DFT results

Crystal; Space group; Theory; Average of the 2 shortest interatomic distances from the Te site [angstrom]
As4Te5; P2_1/m; rVV10; 2.691